Calculated properties

| compound | system | theory | remark | result |
|---|---|---|---|---|
| amorphous HfO2 with 6.7×10¹⁴ OH/cm² | inhibitor layer of diethyl sulfide (bound by Et2S → Et2S*), 1.19 nm² supercell, coverage of 0.8 molecules/nm² | transition-state theory on r2SCAN+rVV10 | this method missed its lab check on layers' densities and losses; one patch of a glass that a learned potential made; this layer may not form | log10 of the rate coefficient for molecular desorption in s⁻¹ at 150 °C 3.8; log10 of the rate coefficient for molecular desorption in s⁻¹ at 250 °C 6.4; log10 of the rate coefficient for molecular desorption in s⁻¹ at 350 °C 8.0; log10 of the rate coefficient for molecular desorption in s⁻¹ at 450 °C 9.2 |
| methyl-terminated amorphous SiO2 with residual OH (2.8 Si-CH3 and 1.4 OH per nm²), a model of SiOCH | pentakis(dimethylamido)tantalum adsorbed on a full inhibitor layer of (dimethylamino)trimethylsilane (bound by SiMe3(NMe2) + H* → SiC3H9* + C2H7N; 0.7 per nm²), supercell area of 1.45 nm² | transition-state theory on HSE06-D3(BJ)//r2SCAN+rVV10 | not checked against measurements; one patch of a glass that a learned potential made; the slab may have a lower form; with estimated vibrations | log10 of the rate coefficient for molecular desorption in s⁻¹ at 150 °C 10.2; log10 of the rate coefficient for molecular desorption in s⁻¹ at 250 °C 12.0 |
| Mo(CO)5* on a-TiO2 (4.1 OH/nm², formed via Mo(CO)6 → Mo(CO)5* + CO) | H2 adsorbed, supercell area of 1.46 nm² | transition-state theory on ωB97M-V//r2SCAN+rVV10 | not checked against measurements; one patch of a glass that a learned potential made | log10 of the rate coefficient for molecular desorption in s⁻¹ at 150 °C 12.5; log10 of the rate coefficient for molecular desorption in s⁻¹ at 250 °C 12.5; log10 of the rate coefficient for molecular desorption in s⁻¹ at 350 °C 12.5; log10 of the rate coefficient for molecular desorption in s⁻¹ at 450 °C 12.5 |
| amorphous Al2O3 with 7.2×10¹⁴ OH/cm² | bis(tert-butylimido)bis(dimethylamido)molybdenum adsorbed on a full inhibitor layer of bis(dimethylamino)dimethylsilane (bound by SiMe2(NMe2)2 + H* → SiC4H12N* + C2H7N; 1.8 per nm²), supercell area of 1.11 nm² | transition-state theory on r2SCAN+rVV10 | not checked against measurements; crowded by its periodic images; one patch of a glass that a learned potential made; the slab has a lower form; with estimated vibrations | log10 of the rate coefficient for molecular desorption in s⁻¹ at 150 °C 12.8 |